| formula | case | functional | remark | isotropic Ga-69 hyperfine coupling constant of the atom with the largest spin density, charge state +2 [MHz] |
|---|---|---|---|---|
| arsenic vacancy near the HfO2/GaAs(110) interface | 7.1 Å into the GaAs from interface 1, the upper (110) face of GaAs against HfO2, at a site bonded to 4 Ga | HSE06 | one site in one model; this method missed its lab check | 167.1 |